DFT results

tetragonal Cu₂₄Li₅PtZr₆ [P4̄m2]
functional: PBEsol
bulk modulus B0: 134 GPa

monoclinic Li₂O₉Si₄ [P2₁/c]
functional: r2SCAN
net magnetic moment μ: 0.00 μ_B/atom

triclinic Ag₂₄Al₆F₄₈GdIn [P1]
functional: r2SCAN
volume per atom: 13.2 Å3/atom

triclinic O₃₉SSr₁₆W₈ [P1]
functional: r2SCAN
crystallographic density Dx: 6.38 g/cm³
signed distance to the hull of all other phases (positive above): 42 meV per atom
atomisation energy per atom: 6.13 eV per atom

chalcopyrite As₂BeGe, H at an interstitial site
functional: the study of a defect in HSE06 (with r²SCAN's lattice and size correction)
HSE06 donor charge transition level below the conduction band minimum: 0.22 eV
HSE06 ionization energy of the deepest defect level, measured from the nearer band edge: 0.22 eV

Ti3Re2AgCd [Cmmm]
functional: revTPSS
net magnetic moment μ: 0.00 μ_B/atom

Li8MgNi [P4/nmm]
functional: r2SCAN
volume per atom: 19.1 Å3/atom

trigonal Ge₄Na₂Ni₃ [P3̄m1], (0001) slab, spin polarisation off
functional: r²SCAN+rVV10
E_surf: 0.24 J m-2

monoclinic F₂GaH₂N [Cc]
functional: derived from HSE06, and from the study of self-trapping (r²SCAN, with the carrier's self-interaction removed), with any spin-orbit correction
theoretical band gap (including any spin-orbit correction) minus the self-trapped hole level depth: 1.68 eV

trigonal Cl₆Cu₂Re [P321]
functional: HSE06
theoretical direct band gap: 2.42 eV
theoretical E_gap with SO coupling: 2.20 eV

tetragonal GaGeNa [P4/nmm]
functional: r²SCAN+rVV10
shear modulus μ: 17 GPa
E-modulus: 44 GPa

tetragonal Mo₃N₄Ta₃ [P4mm]
functional: r2SCAN
volume per atom: 11.6 Å3/atom

CuMgInTe3 [Cm]
functional: r²SCAN+rVV10
bulk modulus B0: 46 GPa

orthorhombic Cu₂O₅Sc₂ [Pna2₁], (110) slab
functional: r2SCAN
valence band maximum below the vacuum level: 4.49 eV

Rb2CaHgF6 [P21/m]
functional: derived from HSE06, and from the study of self-trapping (r²SCAN, with the carrier's self-interaction removed), with any spin-orbit correction
theoretical band gap (including any spin-orbit correction) minus the self-trapped electron level depth: 1.77 eV

TaO2(NO3) [Immm]
functional: HSE06
volume per atom: 18.8 Å3/atom